First-principles data

SrAuAl (No. 62) (on the lattice of CaAuAl) was studied in r2SCAN, where its average DOS within approximately ±0.4 eV of the Fermi level equals 0.381 states/eV per atom.
Hf5PbSe8 (C2/m) (+2% biaxial strain in the (100) plane) was studied in r²SCAN+rVV10, where its average DOS within approximately ±0.4 eV of the Fermi level equals 0.465 states/eV per atom, its E_strained − E_unstrained equals 7.580 meV atom⁻¹ and its average in-plane stress (tensile positive) equals 2.500 GPa.
LaIn2 (No. 65) (on the lattice of CeIn2) was studied in HSE06, where its average DOS within approximately ±0.4 eV of the Fermi level equals 0.436 states/eV per atom.
FeCo3 (No. 123) was studied in PBEsol (remark: not the ground state), where its average DOS within approximately ±0.4 eV of the Fermi level equals 1.595 states/eV per atom, its spin polarization near the Fermi level equals -10.71 %, its maximum spin magnetic moment on a single atom equals 2.391 μ_B, its magnetocrystalline anisotropy energy E_MCA (positive favors an easy axis) equals -0.036 meV atom⁻¹, its magnetocrystalline anisotropy constant K (K > 0 for an easy axis) equals -0.557 MJ/m³ and its orbital magnetic moment μL of the most magnetic species equals 0.058 μ_B.
Within PBEsol, La6SbBi5 (No. 12) (+1.5% uniaxial strain along [100]) is found to have an average DOS within approximately ±0.4 eV of the Fermi level of 0.214 states/eV per atom, an E_strained − E_unstrained of 1.320 meV atom⁻¹ and an applied uniaxial stress (σ > 0 for tension) of 0.828 GPa.
Within optPBE-vdW, CoPt2 (I41/amd) (spins alternating (110) planes) is found to have an average DOS within approximately ±0.4 eV of the Fermi level of 1.595 states/eV per atom and a maximum spin magnetic moment on a single atom of 1.738 μ_B.
Within BEEF-vdW, CoNiCl6 (No. 166) (remark: doubtful: the average over energy may be far from the value at the Fermi level itself, and can even change the other way) is found to have an average DOS within approximately ±0.4 eV of the Fermi level of 0.526 states/eV per atom.
Within mBEEF, W2Pt2AlCu (No. 11) (-2% biaxial strain in the (001) plane) is found to have an average DOS within approximately ±0.4 eV of the Fermi level of 0.473 states/eV per atom.